DFT results

At the PBEsol level, BaNiPdAs2 (space group P2/m, monoclinic) (2 + 2 superlattice) shows a mean distance from Ni to its 4 nearest neighbours of 2.365 Å and a mean distance from Pd to its 4 nearest neighbours of 2.499 Å.